Computed values

| Formula | Space group | System | Theory | Calculated direct gap Eg,dir [eV] | expt. |
|---|---|---|---|---|---|
| Ga3AlPSb3 | P3m1 | (11-20) surface plane, slab thickness = 10.5 Å | r2SCAN+SOC | 1.216 | - |
| Rb2TeO2F4 | C2/m | - | r2SCAN meta-GGA | 3.886 | - |
| CsSnSb | C2/m | (110) surface plane, slab thickness = 8.4 Å | HSE06 hybrid DFT | 0.835 | - |
| SnSe2 (tin diselenide) | R-3m | sheet, N = 3 layers | r2SCAN meta-GGA | 1.177 | bulk SnSe2 (CdI2 type (C6), P-3m1): smallest direct gap 1.62 eV (direct transition, optical absorption) |